First-principles data

## VO (space group P63/mmc)
HSE06 results
calculated direct gap Eg^dir: 3.50 eV